Computed values

- HgCd5S2Te4 (P3m1, No. 156): LDA ΔH_f -0.38 eV/atom
- MnIr3 (Cmcm, No. 63): PBEsol ΔH_f -0.15 eV/atom
- LaYO3 (Imma, No. 74): PBEsol ΔH_f -3.55 eV/atom
- VIr4Ni3 (I4/mmm, No. 139): LDA (remark: doubtful: it includes the strain energy of another functional's geometry) ΔH_f -0.18 eV/atom
- Zr3Ge (Pm-3n, No. 223): HSE06 (remark: doubtful: it includes the strain energy of another functional's geometry) ΔH_f -0.36 eV/atom
- SrRu2S6 (P-31m, No. 162): vdW-DF-cx ΔH_f -0.80 eV/atom
- Pd3Si4 (C2/m, No. 12): SevenNet-0 (machine-learned potential) ΔH_f -0.37 eV/atom
- TiSn3S7Se (R3m, No. 160): HSE06 ΔH_f -0.61 eV/atom
- PCl5 (P21/c, No. 14): rVV10 ΔH_f -0.71 eV/atom [lab value: PCl5 (P4/n): formation enthalpy = -106 kcal/mol, or -0.7661 eV/atom (relative to white phosphorus)]
- Sn2PtSe5S (Cm, No. 8): MS-PBEl (remark: doubtful: it includes the strain energy of another functional's geometry) ΔH_f -0.33 eV/atom
- LuScB2O6 (R-3, No. 148): PBEsol ΔH_f -3.10 eV/atom
- BaAgSn6 (P4/mmm): PBEsol ΔH_f -0.23 eV/atom
- MnPd2Ga (I4/mmm, No. 139): LDA ΔH_f -0.36 eV/atom [lab value: MnPd2Ga (L21, Fm-3m): formation enthalpy = -218 kJ/mol]
- AgInSnTe4 (I-4, No. 82): r2SCAN+rVV10 (remark: doubtful: it includes the strain energy of another functional's geometry) ΔH_f -0.27 eV/atom
- Sr2V2O5 (Pmmm, No. 47): PBEsol ΔH_f -2.69 eV/atom
- PbTa5C3Ge3 (P3m1, No. 156): WC (remark: doubtful: it includes the strain energy of another functional's geometry) ΔH_f 0.22 eV/atom
- Fe4Pt4Ni (I4/mmm, No. 139): SevenNet-0 (machine-learned potential) ΔH_f -0.09 eV/atom
- C3H3ClN2O3 (P21/m, No. 11): r2SCAN+rVV10 ΔH_f -0.15 eV/atom
- Ta2W6NbCo (Amm2): PBEsol ΔH_f 0.02 eV/atom
- In2CoSn (F-43m): HSE06 (remark: doubtful: it includes the strain energy of another functional's geometry) ΔH_f 0.69 eV/atom
- GaAlBAs2P (P1, No. 1), P1 order with 56% unlike pairs: PBEsol (remark: doubtful: it relaxed to a cell whose proportions differ from the given one's by over 8%) ΔH_f -0.14 eV/atom
- Rb2AuCuSe2 (C2/m, No. 12): LDA ΔH_f -0.63 eV/atom
- Ni2Ga2Se5 (P-3m1, No. 164): BEEF-vdW ΔH_f -0.38 eV/atom
- Cs2RbIrO6 (Fm-3m, No. 225): MS2 (remark: doubtful: it includes the strain energy of another functional's geometry) ΔH_f -1.00 eV/atom
- HfMoVS6 (P312, No. 149): r2SCAN+rVV10 (remark: doubtful: it includes the strain energy of another functional's geometry) ΔH_f -1.19 eV/atom
- TaWCo3Ni3 (Amm2, No. 38): PBEsol ΔH_f -0.24 eV/atom
- TiNiGeSi (Pmn21, No. 31): MS2 (remark: doubtful: it includes the strain energy of another functional's geometry) ΔH_f -0.37 eV/atom
- Cu3Sb (Pm-3m, No. 221): MS-PBEl ΔH_f 0.05 eV/atom [lab value: Cu3Sb (phase not stated): formation enthalpy = -2.5 kcal/mol, or -0.0271 eV/atom (298 K)]
- MnRu4Sn3 (I4/mmm, No. 139): MACE-MPA-0 (machine-learned potential) ΔH_f -0.11 eV/atom
- In2B2PAs3 (Cm, No. 8): r2SCAN ΔH_f 0.08 eV/atom
- Tl2Cu2ZrSe4 (C2/m, No. 12): r2SCAN ΔH_f -0.80 eV/atom
- Ti2NbN3 (Immm, No. 71): r2SCAN ΔH_f -1.71 eV/atom